Compound; Symmetry; Functional; Remark; Alloy formation enthalpy from the Pm-3m parent compounds MgAu and MgAg [meV/atom]
Mg2AgAu; P4/mmm; DFT (LDA); doubtful: the cell and its end members may not have kept one structure; -6.959